DFT results

[PBE+D3] 1T-SnS2, ultrathin sheet, 4 layers thick: EA = 5.22 eV; vs observed: SnS2 (P-3m1): electron affinity = 4.2 eV
[GGA-PBEsol] ilmenite-type ZnSnO3 in R-3, (0001) facet, 4.7 Å thick film: EA = 4.25 eV
[PBEsol+D3(BJ)] wurtzite ZnO, (10-10) facet, 11.4 Å thick film: EA = 5.05 eV; vs observed: electron affinity = 4.6 eV (single crystal, (10-10) face, sputtered and annealed, extrapolated to time zero after annealing, ARUPS)
[HSE] SnPtS2Se2 in Pm, sheet, 2 layers (remark: doubtful): EA = 4.95 eV
[HSE06@PBE] rhombohedral Al2O3 in R3m, (11-20) facet, 4.5 Å thick film: EA = 3.12 eV; vs observed: Al2O3 (phase not stated): electron affinity = 1.92 eV
[r²SCAN] In4GaP5 in R3m, (11-20) surface, 8.3 Å film: EA = 3.87 eV
[GGA-PBEsol] brookite TiO2, (010) facet, 9.3 Å thick film: EA = 5.35 eV; vs observed: TiO2 (rutile, P42/mnm): electron affinity = 3.9 eV (approximate)
[r²SCAN] tetragonal ZrOS in P4/nmm, (100) surface, 3.6 Å film: EA = 4.30 eV
[HSE06@PBE] rhombohedral Bi2SSeTe in R3m, ultrathin sheet, 3 layers thick (remark: doubtful): EA = 5.42 eV
[vdW-DF-cx] rhombohedral ScInO3 in R3c, (11-20) facet, 5.4 Å thick film: EA = 3.65 eV
[HSE06@PBE] trigonal MgCdZnTe3 in P3m1, (11-20) facet, 4.5 Å thick film: EA = 3.02 eV
[HSE] CrCl3, ultrathin sheet: EA = 4.35 eV
[PBE0@PBE] ordered Ga0.8Al0.2P, thin (100)-oriented layer, roughly 9 Å in thickness, corresponding to a {310} face of the cubic parent: EA = 2.82 eV
[GGA-PBEsol] antifluorite Li2S in Fm-3m, (111) facet, 13.2 Å thick film: EA = 1.16 eV
[RPBE] NaBS2 in P21/c, (110) surface, 8.5 Å film: EA = 2.91 eV
[r²SCAN+D3(BJ)] monoclinic ordered InTe0.5Se0.5 in Cm, ultrathin sheet, 1-layer slab (remark: doubtful): EA = 4.10 eV
[GGA-PBE] tetragonal GaAl2P3 in I-4m2, (100) facet, 5.8 Å thick film: EA = 5.06 eV
[GGA-PBEsol] ordered Ba0.5Sr0.5O, thin (11-20)-oriented layer, roughly 8 Å in thickness, corresponding to a {110} face of the cubic parent: EA = 1.18 eV
[GGA-PBEsol] CaCl2, thin (001)-oriented layer, thickness ≈ 10 Å, Mg substituted for the outermost Ca: EA = 2.54 eV
[GGA-PBE] rocksalt NaF, (001) facet, 9.4 Å thick film: EA = 1.17 eV
[HSE] bulk Janus 3R-MoSSe, ultrathin sheet, 1-layer slab (remark: doubtful): EA = 4.18 eV
[GGA-PBE] monoclinic YIn2GaN4 in Cm, (010) facet, 8.9 Å thick film: EA = 3.78 eV
[HSEsol] GaAlN2 in R3m, (11-20) surface, 6.3 Å film: EA = 3.34 eV
[PBE+D3(BJ)] SnPtSSe3 in Pm, sheet, 2 layers (remark: doubtful): EA = 4.48 eV